Simulation summary

formula  symmetry  case  method  formation energy in the +1 charge state with the Fermi level at the valence band maximum [eV]  formation energy in the -1 charge state with the Fermi level at the valence band maximum [eV]
cubic Cd3ZnSe4  P-43m  hydrogen interstitial, under the most favorable growth conditions for the defect  r²SCAN+rVV10 with HSE06 band edges  0.66  3.71